Ga₇AlO₁₂ [No. 2], iron interstitial (Feᵢ); the study of a defect (r²SCAN, against HSE06's band edges); ΔH_f of the defect at E_F = E_VBM + E_g/2 in its most favorable growth limit: 1.89 eV; formation energy of the interstitial with the Fermi level at midgap, referenced to the pure element: 1.89 eV
Al₂BiP [No. 122], tin on the bismuth site (Sn_Bi); the study of a defect (r²SCAN+rVV10, against HSE06's band edges); ΔH_f of the defect at E_F = E_VBM + E_g/2 in its most favorable growth limit: 0.53 eV
chalcopyrite AgInS₂, gold on the silver site (Au_Ag); the study of a defect (r²SCAN, against HSE06's band edges); ΔH_f of the defect at E_F = E_VBM + E_g/2 in its most favorable growth limit: 0.53 eV
AgGaTeS [No. 9], nickel on the gallium site (Ni_Ga); the study of a defect (r²SCAN+rVV10, against HSE06's band edges); ΔH_f of the defect at E_F = E_VBM + E_g/2 in its most favorable growth limit: 0.79 eV
La3Cu3Bi4 [I-43d], interstitial C; the study of a defect (r²SCAN+rVV10, against HSE06's band edges); ΔH_f of the defect at E_F = E_VBM + E_g/2 in its most favorable growth limit: 3.79 eV; formation energy of the interstitial with the Fermi level at midgap, referenced to the pure element: 3.79 eV
Cd₂SnSiP₄ [No. 82], chromium on the tin site (Cr_Sn); the study of a defect (r²SCAN, against HSE06's band edges); ΔH_f of the defect at E_F = E_VBM + E_g/2 in its most favorable growth limit: 1.35 eV; defect formation energy at mid-gap on the lowest-energy site under the most favorable growth conditions: 1.35 eV
Bi2S3 [Pnma], interstitial P; the study of a defect (r²SCAN+rVV10, against HSE06's band edges); ΔH_f of the defect at E_F = E_VBM + E_g/2 in its most favorable growth limit: 0.08 eV; formation energy of the interstitial with the Fermi level at midgap, referenced to the pure element: 0.08 eV
Bi2Al4O9 [Pbam], Zn on Bi's site; the study of a defect (r²SCAN, against HSE06's band edges, with one trapped carrier's self-interaction removed); ΔH_f of the defect at E_F = E_VBM + E_g/2 in its most favorable growth limit: 1.55 eV
BaSr₃Ti₄O₁₂ [No. 107], zinc interstitial (Znᵢ); the study of a defect (r²SCAN, against HSE06's band edges); ΔH_f of the defect at E_F = E_VBM + E_g/2 in its most favorable growth limit: 1.70 eV; formation energy of the interstitial with the Fermi level at midgap, referenced to the pure element: 1.70 eV
Mg3V2O8 [Cmce], Cu on Mg's site; the study of a defect (r²SCAN, against HSE06's band edges); ΔH_f of the defect at E_F = E_VBM + E_g/2 in its most favorable growth limit: 0.29 eV
CO₂ [No. 136], hydrogen interstitial (Hᵢ); the study of a defect (r²SCAN+rVV10, against HSE06's band edges); ΔH_f of the defect at E_F = E_VBM + E_g/2 in its most favorable growth limit: 2.62 eV
AlS [No. 160], phosphorus interstitial (Pᵢ); the study of a defect (r²SCAN+rVV10, against HSE06's band edges); ΔH_f of the defect at E_F = E_VBM + E_g/2 in its most favorable growth limit: 2.31 eV; formation energy of the interstitial with the Fermi level at midgap, referenced to the pure element: 0.85 eV
pseudowollastonite-type SrSiO₃, sodium interstitial (Naᵢ); the study of a defect (r²SCAN, against HSE06's band edges); ΔH_f of the defect at E_F = E_VBM + E_g/2 in its most favorable growth limit: -0.71 eV; formation energy of the interstitial with the Fermi level at midgap, referenced to the pure element: -1.15 eV
In₃GaO₆ [No. 206], zinc interstitial (Znᵢ); the study of a defect (r²SCAN, against HSE06's band edges); ΔH_f of the defect at E_F = E_VBM + E_g/2 in its most favorable growth limit: 0.18 eV; formation energy of the interstitial with the Fermi level at midgap, referenced to the pure element: -0.39 eV
Ca₂MgO₃ [No. 164], strontium on the calcium site (Sr_Ca); the study of a defect (r²SCAN, against HSE06's band edges, with one trapped carrier's self-interaction removed); ΔH_f of the defect at E_F = E_VBM + E_g/2 in its most favorable growth limit: 0.57 eV
scrutinyite-type SnO₂, fluorine interstitial (Fᵢ); the study of a defect (r²SCAN, against HSE06's band edges); ΔH_f of the defect at E_F = E_VBM + E_g/2 in its most favorable growth limit: 3.08 eV; formation energy of the interstitial with the Fermi level at midgap, referenced to the pure element: 0.64 eV
2H-SiC [No. 186], rhodium on the silicon site (Rh_Si); the study of a defect (r²SCAN, against HSE06's band edges); ΔH_f of the defect at E_F = E_VBM + E_g/2 in its most favorable growth limit: 4.82 eV
α-GaN, gold on the gallium site (Au_Ga); the study of a defect (r²SCAN, against HSE06's band edges); ΔH_f of the defect at E_F = E_VBM + E_g/2 in its most favorable growth limit: 6.39 eV
orthorhombic Y2TiO5 [Pnma], interstitial Kr; the study of a defect (r²SCAN, against HSE06's band edges); ΔH_f of the defect at E_F = E_VBM + E_g/2 in its most favorable growth limit: 3.79 eV; formation energy of the interstitial with the Fermi level at midgap, referenced to the pure element: 3.79 eV
Bi2O2S [Pnnm], interstitial Co; the study of a defect (r²SCAN, against HSE06's band edges); ΔH_f of the defect at E_F = E_VBM + E_g/2 in its most favorable growth limit: 0.92 eV; formation energy of the interstitial with the Fermi level at midgap, referenced to the pure element: 0.69 eV
GaAl₃P₄ [No. 215], magnesium on the gallium site (Mg_Ga); the study of a defect (r²SCAN, against HSE06's band edges); ΔH_f of the defect at E_F = E_VBM + E_g/2 in its most favorable growth limit: 0.62 eV
zincblende BP, carbon on the phosphorus site (C_P); the study of a defect (r²SCAN, against HSE06's band edges); ΔH_f of the defect at E_F = E_VBM + E_g/2 in its most favorable growth limit: 1.49 eV
Hg2BeTe3 [Cmc21], Li on Be's site; the study of a defect (r²SCAN+rVV10, against HSE06's band edges); ΔH_f of the defect at E_F = E_VBM + E_g/2 in its most favorable growth limit: 0.19 eV; defect formation energy at mid-gap on the lowest-energy site under the most favorable growth conditions: 0.19 eV
BaMo₃O₁₀ [No. 14], antimony on the molybdenum site (Sb_Mo); the study of a defect (r²SCAN, against HSE06's band edges); ΔH_f of the defect at E_F = E_VBM + E_g/2 in its most favorable growth limit: 1.91 eV
Cd4Se3S [Pmn21], Sn on Se's site; the study of a defect (r²SCAN+rVV10, against HSE06's band edges); ΔH_f of the defect at E_F = E_VBM + E_g/2 in its most favorable growth limit: 2.11 eV
layered perovskite La₂Ti₂O₇ [No. 4], tantalum on the titanium site (Ta_Ti); the study of a defect (r²SCAN, against HSE06's band edges, with one trapped carrier's self-interaction removed); ΔH_f of the defect at E_F = E_VBM + E_g/2 in its most favorable growth limit: -1.61 eV
Ag2HgGeTe2S2 [C2], interstitial Pd; the study of a defect (r²SCAN+rVV10, against HSE06's band edges); ΔH_f of the defect at E_F = E_VBM + E_g/2 in its most favorable growth limit: 1.06 eV; formation energy of the interstitial with the Fermi level at midgap, referenced to the pure element: 0.27 eV
orthorhombic LaYO3 [Pnma], interstitial O; the study of a defect (r²SCAN, against HSE06's band edges); ΔH_f of the defect at E_F = E_VBM + E_g/2 in its most favorable growth limit: -0.33 eV; formation energy of the interstitial with the Fermi level at midgap, referenced to the pure element: -1.43 eV
InAl₃As₄ [No. 215], nickel on the aluminum site (Ni_Al); the study of a defect (r²SCAN, against HSE06's band edges); ΔH_f of the defect at E_F = E_VBM + E_g/2 in its most favorable growth limit: 1.33 eV
MgCdSi₂P₄ [No. 82], chlorine interstitial (Clᵢ); the study of a defect (r²SCAN, against HSE06's band edges, with one trapped carrier's self-interaction removed); ΔH_f of the defect at E_F = E_VBM + E_g/2 in its most favorable growth limit: 3.49 eV; formation energy of the interstitial with the Fermi level at midgap, referenced to the pure element: 1.07 eV
GaAl₃O₆ [No. 2], aluminum interstitial (Alᵢ); the study of a defect (r²SCAN, against HSE06's band edges); ΔH_f of the defect at E_F = E_VBM + E_g/2 in its most favorable growth limit: 4.59 eV; formation energy of the interstitial with the Fermi level at midgap, referenced to the pure element: 1.36 eV
Cu2InAlTe4 [I-4], Co on Al's site; the study of a defect (r²SCAN+rVV10, against HSE06's band edges); ΔH_f of the defect at E_F = E_VBM + E_g/2 in its most favorable growth limit: 0.21 eV